- Al4Ti (space group R-3m), (11-20) face, 8.8-Å-thick slab: PBE mean distance to the nearest neighbour 2.745 Å, distance between the film's outermost nuclei 7.109 Å, shortest distance between two atoms 2.726 Å
- MnP-type NiSi, (100) face, 5.1-Å-thick slab: PBEsol mean distance to the nearest neighbour 2.259 Å, distance between the film's outermost nuclei 4.143 Å, shortest distance between two atoms 2.244 Å
- Na2PbO2 (space group P212121), (010) surface, 13.5 Å film: PBEsol mean distance to the nearest neighbour 2.221 Å, distance between the film's outermost nuclei 13.14 Å, shortest distance between two atoms 2.151 Å
- B1 CaSe, (001) face, 5.9-Å-thick slab: PBEsol mean distance to the nearest neighbour 2.888 Å, distance between the film's outermost nuclei 3.080 Å, shortest distance between two atoms 2.888 Å
- TaSi2, thin film exposing the (001) face, ~9 Å thick, outermost Ta replaced by Hf: PBE mean distance to the nearest neighbour 2.603 Å, height between the outermost atoms 6.780 Å, distance from a replaced site to the nearest atom of the rest of the film 2.680 Å
- MgAuCa6 (space group C2/m), (100) face, 5.9-Å-thick slab: PBE mean distance to the nearest neighbour 3.145 Å, distance between the film's outermost nuclei 4.770 Å, shortest distance between two atoms 3.007 Å
- ZrVSe4 (space group Pc), (010) surface, 19.0 Å film: PBEsol mean distance to the nearest neighbour 2.514 Å, distance between the film's outermost nuclei 18.43 Å, shortest distance between two atoms 2.342 Å
- CdInAlO4 (space group R3m), (11-20) surface, 8.4 Å film: PBE mean distance to the nearest neighbour 1.987 Å, distance between the film's outermost nuclei 7.389 Å, shortest distance between two atoms 1.790 Å
- CdTe, thin film exposing the (10-10) face, ~12 Å thick, outermost Te replaced by S: PBEsol mean distance to the nearest neighbour 2.639 Å, height between the outermost atoms 8.622 Å, distance from a replaced site to the nearest atom of the rest of the film 2.424 Å
- Cd3SSeTe (space group Imm2), (100) face, 8.9-Å-thick slab: PBE mean distance to the nearest neighbour 2.616 Å, distance between the film's outermost nuclei 7.144 Å, shortest distance between two atoms 2.519 Å
- AlInPAs (space group P3m1), (11-20) face, 4.1-Å-thick slab: PBE mean distance to the nearest neighbour 2.402 Å, distance between the film's outermost nuclei 2.891 Å, shortest distance between two atoms 2.316 Å
- PtPdSi2 (space group Pmc21), (010) surface, 18.3 Å film: PBE mean distance to the nearest neighbour 2.425 Å, distance between the film's outermost nuclei 17.00 Å, shortest distance between two atoms 2.382 Å
- zircon-type ScPO4 (space group I41/amd), (110) face, 7.0-Å-thick slab: PBEsol mean distance to the nearest neighbour 1.646 Å, distance between the film's outermost nuclei 6.459 Å, shortest distance between two atoms 1.543 Å
- SnTiS4 (space group P2/m), 2D sheet, 4 layers thick: PBE+D3(BJ) mean distance to the nearest neighbour 2.466 Å, height between the outermost atoms 19.70 Å, mean spacing of the layers 5.597 Å
- InAlN2 (space group P3m1), (11-20) surface, 9.9 Å film: PBEsol mean distance to the nearest neighbour 1.925 Å, distance between the film's outermost nuclei 8.696 Å, shortest distance between two atoms 1.816 Å
- Li2Bi2Se3S (space group Imm2), (100) surface, 8.4 Å film: LDA mean distance to the nearest neighbour 2.659 Å, distance between the film's outermost nuclei 5.695 Å, shortest distance between two atoms 2.588 Å